Cu2MoSe4 (space group I-42m), shear strain of +2.4% between the [100] and [001] directions | r2SCAN+rVV10 | median optical transition energy: 3.429 eV | strain energy per atom: 0.527 meV/atom | shearing stress: 0.299 GPa
CdCu2SiTe4 (space group C2) | r2SCAN | median optical transition energy: 3.539 eV | ΔE vs. I-42m order: 18.18 meV/atom
ordered Si1.5Ge0.5C3 (space group Cm), [100] axis strained uniaxially by +1.2% | r2SCAN | median optical transition energy: 7.343 eV | strain energy per atom: 2.455 meV/atom | uniaxial stress (tension positive): 6.667 GPa
GeHfO3 (space group Pm-3m) | rev-vdW-DF2+U | median optical transition energy: 4.435 eV
Ag3AlGa2S6 (space group P31m), P31m-ordered, unlike-pair fraction 33% | HSE06 | median optical transition energy: 6.298 eV | ΔE relative to the P31m ordered structure (67% unlike pairs): -0.048 meV/atom
AsIrTe (space group Pca21), [010] axis strained uniaxially by -2.25% | TASK | median optical transition energy: 4.268 eV
O6PbSr2Zr (space group P21/c) | PBEsol | median optical transition energy: 7.192 eV
Ba2BiO6Ta (space group R-3) | HSE06+BSE | median optical transition energy: 6.090 eV
montroydite (HgO) (space group Pnma) | MS1 | median optical transition energy: 5.462 eV
Bi2Ca2SeSr2 (space group I4/mmm), under 4 GPa | OFR2 | median optical transition energy: 3.026 eV
Cu2GeS4Sr (space group I-42m) | PBEsol | median optical transition energy: 4.534 eV
orthorhombic AgAlO2, [010] axis strained uniaxially by +0.5% | PBEsol | median optical transition energy: 6.957 eV | strain energy per atom: 0.086 meV/atom | uniaxial stress (tension positive): 0.481 GPa